Calculated properties

| formula | space group | theory | bulk elastic modulus [GPa] |
|---|---|---|---|
| Mo8Ta | I4/mmm | HSE06 hybrid DFT | 279 |
| AuCuBa4O4Cl2 | C2/m | HISS | 48 |
| Sr8Sb3As | Amm2 | GGA-PBEsol | 31 |
| barium triselenide (BaSe3) | Cmcm | PET-OMat-S+D3(BJ) (machine-learned potential) | 21 |
| ordered CdBeS1.5Se0.5 | Amm2 | GGA-PBEsol | 73 |
| Hf4SiC2S | P-6m2 | GGA-PBEsol | 179 |
| Al2InP2N | Imm2 | PET-OMAD-S (machine-learned potential) | 96 |
| Al3CuP2Se2 | P-4m2 | r2SCAN meta-GGA | 80 |
| FeRu3La2 | R-3m | GGA-PBEsol | 145 |
| Sc3MnPb2 | P-3m1 | MACE-MPA-0 (machine-learned potential) | 62 |
| ordered Cd0.375Zn0.625S0.75Se0.25 | P3m1 | GGA-PBEsol | 67 |
| Mo5W2Al | I4/mmm | GGA-PBEsol | 260 |